When the gas-phase reaction BF3(NH3) → BF3 + NH3 is calculated with a collision-limit estimate on ωB97M-V//PBE0-D3(BJ) (remark: not checked against measurements), the log10 of an upper bound on the high-pressure rate constant in s⁻¹ at 200 °C is 8.4, the log10 of an upper bound on the high-pressure rate constant in s⁻¹ at 300 °C is 9.9 and the log10 of an upper bound on the high-pressure rate constant in s⁻¹ at 400 °C is 11.0.

When the gas-phase reaction Fe(iPr-fmd)2 → Fe(iPr-fmd) + iPr-fmd (iPr-fmd: N,N'-diisopropylformamidinato) is calculated with a collision-limit estimate on PBE0-D3(BJ) (remark: not checked against measurements; a ground state's spin is unsure), the log10 of an upper bound on the high-pressure rate constant in s⁻¹ at 200 °C is -26.9, the log10 of an upper bound on the high-pressure rate constant in s⁻¹ at 300 °C is -18.5 and the log10 of an upper bound on the high-pressure rate constant in s⁻¹ at 400 °C is -12.7.

We ran a collision-limit estimate on ωB97M(2)//PBE0-D3(BJ) on the gas-phase reaction RuH2(CO)4 → RuH2(CO)3 + CO (remark: not checked against measurements) and found that its log10 of an upper bound on the high-pressure rate constant in s⁻¹ at 200 °C is 0.3, its log10 of an upper bound on the high-pressure rate constant in s⁻¹ at 300 °C is 3.5 and its log10 of an upper bound on the high-pressure rate constant in s⁻¹ at 400 °C is 5.7.

We ran a collision-limit estimate on ωB97M-V//PBE0-D3(BJ) on the gas-phase reaction SeCl(OMe) → SeCl + OMe (remark: not checked against measurements) and found that its log10 of an upper bound on the high-pressure rate constant in s⁻¹ at 200 °C is -6.9, its log10 of an upper bound on the high-pressure rate constant in s⁻¹ at 300 °C is -2.7 and its log10 of an upper bound on the high-pressure rate constant in s⁻¹ at 400 °C is 0.3.

We ran a collision-limit estimate on ωB97M-V//PBE0-D3(BJ) on the gas-phase reaction Zr(NMe2)3(OMe) → Zr(NMe2)3 + OMe (remark: not checked against measurements) and found that its log10 of an upper bound on the high-pressure rate constant in s⁻¹ at 200 °C is -34.8, its log10 of an upper bound on the high-pressure rate constant in s⁻¹ at 300 °C is -25.4 and its log10 of an upper bound on the high-pressure rate constant in s⁻¹ at 400 °C is -18.9.

We ran a collision-limit estimate on ωB97M(2)//PBE0-D3(BJ) on the gas-phase reaction Mg(dmae)2 → Mg(dmae) + dmae (dmae: 2-dimethylaminoethoxo) (remark: not checked against measurements) and found that its log10 of an upper bound on the high-pressure rate constant in s⁻¹ at 200 °C is -31.9, its log10 of an upper bound on the high-pressure rate constant in s⁻¹ at 300 °C is -22.6 and its log10 of an upper bound on the high-pressure rate constant in s⁻¹ at 400 °C is -16.0.

When the gas-phase reaction Mo(PhEt)2 → Mo(PhEt) + PhEt (PhEt: ethylbenzene) is calculated with a collision-limit estimate on ωB97M(2)//PBE0-D3(BJ) (remark: not checked against measurements), the log10 of an upper bound on the high-pressure rate constant in s⁻¹ at 200 °C is -22.2, the log10 of an upper bound on the high-pressure rate constant in s⁻¹ at 300 °C is -14.7 and the log10 of an upper bound on the high-pressure rate constant in s⁻¹ at 400 °C is -9.4.

When the gas-phase reaction RhCp(CO)(SMe2) → RhCp(SMe2) + CO is calculated with a collision-limit estimate on ωB97M(2)//PBE0-D3(BJ) (remark: not checked against measurements; a ground state's spin is unsure), the log10 of an upper bound on the high-pressure rate constant in s⁻¹ at 200 °C is -8.3, the log10 of an upper bound on the high-pressure rate constant in s⁻¹ at 300 °C is -3.5 and the log10 of an upper bound on the high-pressure rate constant in s⁻¹ at 400 °C is -0.1.

When the gas-phase reaction SnMe3(CF3) → SnMe3 + CF3 is calculated with a collision-limit estimate on ωB97M(2)//PBE0-D3(BJ) (remark: not checked against measurements), the log10 of an upper bound on the high-pressure rate constant in s⁻¹ at 200 °C is -14.1, the log10 of an upper bound on the high-pressure rate constant in s⁻¹ at 300 °C is -8.3 and the log10 of an upper bound on the high-pressure rate constant in s⁻¹ at 400 °C is -4.2.

We ran a collision-limit estimate on PBE0-D3(BJ) on the gas-phase reaction Sb(vinyl)3 → Sb(vinyl)2 + vinyl (remark: not checked against measurements) and found that its log10 of an upper bound on the high-pressure rate constant in s⁻¹ at 200 °C is -9.5, its log10 of an upper bound on the high-pressure rate constant in s⁻¹ at 300 °C is -4.6 and its log10 of an upper bound on the high-pressure rate constant in s⁻¹ at 400 °C is -1.1.

When the gas-phase reaction TaEtF4 → TaF4 + Et is calculated with a collision-limit estimate on r²SCAN-D4//PBE0-D3(BJ) (remark: not checked against measurements), the log10 of an upper bound on the high-pressure rate constant in s⁻¹ at 200 °C is -9.1, the log10 of an upper bound on the high-pressure rate constant in s⁻¹ at 300 °C is -4.1 and the log10 of an upper bound on the high-pressure rate constant in s⁻¹ at 400 °C is -0.7.

When the gas-phase reaction Ag(iPrCp) → Ag + iPrCp is calculated with a collision-limit estimate on CCSD(T)//PBE0-D3(BJ) (remark: not checked against measurements), the log10 of an upper bound on the high-pressure rate constant in s⁻¹ at 200 °C is 0.3, the log10 of an upper bound on the high-pressure rate constant in s⁻¹ at 300 °C is 3.2 and the log10 of an upper bound on the high-pressure rate constant in s⁻¹ at 400 °C is 5.2.

We ran a collision-limit estimate on ωB97M-V//PBE0-D3(BJ) on the gas-phase reaction V(SH)4 → V(SH)3 + SH (remark: not checked against measurements; unsure, as CCSD(T) disagrees) and found that its log10 of an upper bound on the high-pressure rate constant in s⁻¹ at 200 °C is -6.9, its log10 of an upper bound on the high-pressure rate constant in s⁻¹ at 300 °C is -2.5 and its log10 of an upper bound on the high-pressure rate constant in s⁻¹ at 400 °C is 0.6.

We ran a collision-limit estimate on CCSD(T)//PBE0-D3(BJ) on the gas-phase reaction SnH3(tBu) → SnH3 + tBu (remark: not checked against measurements) and found that its log10 of an upper bound on the high-pressure rate constant in s⁻¹ at 200 °C is -8.6, its log10 of an upper bound on the high-pressure rate constant in s⁻¹ at 300 °C is -3.8 and its log10 of an upper bound on the high-pressure rate constant in s⁻¹ at 400 °C is -0.4.

We ran a collision-limit estimate on ωB97M(2)//PBE0-D3(BJ) on the gas-phase reaction Mn(CF3)(CO)5 → Mn(CO)5 + CF3 (remark: not checked against measurements) and found that its log10 of an upper bound on the high-pressure rate constant in s⁻¹ at 200 °C is -9.0, its log10 of an upper bound on the high-pressure rate constant in s⁻¹ at 300 °C is -4.2 and its log10 of an upper bound on the high-pressure rate constant in s⁻¹ at 400 °C is -0.8.

We ran a collision-limit estimate on ωB97M-V//PBE0-D3(BJ) on the gas-phase reaction InMe2(OCH2CF3) → InMe2 + OCH2CF3 (remark: not checked against measurements) and found that its log10 of an upper bound on the high-pressure rate constant in s⁻¹ at 200 °C is -20.2, its log10 of an upper bound on the high-pressure rate constant in s⁻¹ at 300 °C is -13.2 and its log10 of an upper bound on the high-pressure rate constant in s⁻¹ at 400 °C is -8.2.

When the gas-phase reaction SiH2F2 → SiH2F + F is calculated with a collision-limit estimate on PBE0-D3(BJ) (remark: not checked against measurements), the log10 of an upper bound on the high-pressure rate constant in s⁻¹ at 200 °C is -52.5, the log10 of an upper bound on the high-pressure rate constant in s⁻¹ at 300 °C is -40.3 and the log10 of an upper bound on the high-pressure rate constant in s⁻¹ at 400 °C is -31.7.

When the gas-phase reaction MnCp(CO)2(thf) → MnCp(CO)2 + THF (thf: tetrahydrofuran) is calculated with a collision-limit estimate on ωB97M-V//PBE0-D3(BJ) (remark: not checked against measurements; unsure, as CCSD(T) disagrees; a ground state's spin is unsure), the log10 of an upper bound on the high-pressure rate constant in s⁻¹ at 200 °C is 11.5 and the log10 of an upper bound on the high-pressure rate constant in s⁻¹ at 300 °C is 13.0.

We ran a collision-limit estimate on PBE0-D3(BJ) on the gas-phase reaction Y(iPrCp)3 → Y(iPrCp)2 + iPrCp (remark: not checked against measurements) and found that its log10 of an upper bound on the high-pressure rate constant in s⁻¹ at 200 °C is -21.0, its log10 of an upper bound on the high-pressure rate constant in s⁻¹ at 300 °C is -13.6 and its log10 of an upper bound on the high-pressure rate constant in s⁻¹ at 400 °C is -8.4.

When the gas-phase reaction Si(NMe2)3(OiPr) → Si(NMe2)3 + OiPr is calculated with a collision-limit estimate on PBE0-D3(BJ) (remark: not checked against measurements), the log10 of an upper bound on the high-pressure rate constant in s⁻¹ at 200 °C is -32.4, the log10 of an upper bound on the high-pressure rate constant in s⁻¹ at 300 °C is -23.0 and the log10 of an upper bound on the high-pressure rate constant in s⁻¹ at 400 °C is -16.5.

When the gas-phase reaction Sn(NMe2)4 → Sn(NMe2)3 + NMe2 is calculated with a collision-limit estimate on CCSD(T)//PBE0-D3(BJ) (remark: not checked against measurements), the log10 of an upper bound on the high-pressure rate constant in s⁻¹ at 200 °C is -6.3, the log10 of an upper bound on the high-pressure rate constant in s⁻¹ at 300 °C is -1.6 and the log10 of an upper bound on the high-pressure rate constant in s⁻¹ at 400 °C is 1.7.

When the gas-phase reaction [AlMe2(OH)]2 → 2 AlMe2(OH) is calculated with a collision-limit estimate on ωB97M(2)//PBE0-D3(BJ) (remark: not checked against measurements), the log10 of an upper bound on the high-pressure rate constant in s⁻¹ at 200 °C is -4.4, the log10 of an upper bound on the high-pressure rate constant in s⁻¹ at 300 °C is -0.1 and the log10 of an upper bound on the high-pressure rate constant in s⁻¹ at 400 °C is 2.9.

When the gas-phase reaction Si(CF3)Cl3 → SiCl3 + CF3 is calculated with a collision-limit estimate on CCSD(T)//PBE0-D3(BJ) (remark: not checked against measurements), the log10 of an upper bound on the high-pressure rate constant in s⁻¹ at 200 °C is -19.3, the log10 of an upper bound on the high-pressure rate constant in s⁻¹ at 300 °C is -12.5 and the log10 of an upper bound on the high-pressure rate constant in s⁻¹ at 400 °C is -7.8.

When the gas-phase reaction MoO2(NH2)2 → MoO2(NH2) + NH2 is calculated with a collision-limit estimate on r²SCAN-D4//PBE0-D3(BJ) (remark: not checked against measurements), the log10 of an upper bound on the high-pressure rate constant in s⁻¹ at 200 °C is -21.9, the log10 of an upper bound on the high-pressure rate constant in s⁻¹ at 300 °C is -14.8 and the log10 of an upper bound on the high-pressure rate constant in s⁻¹ at 400 °C is -9.9.